Computed values

At the r2SCAN+rVV10 level, a gain peak (mostly the O-H stretch of weakly hydrogen-bonded OH bonded to Si; the lower in wavenumber of 2 such) in the infrared difference spectrum (after less before, reacting groups only, field normal to the surface, 20 cm-1 line width) of the step O-H* + MoCl5 → O-MoCl4* + HCl on low-cristobalite SiO2(101) (single-silanol coverage: 4.9 nm⁻²) (1.6 nm² supercell) (remark: such values missed their lab check in r2SCAN+rVV10; the product may have lower forms) shows a harmonic frequency of 3672 cm-1.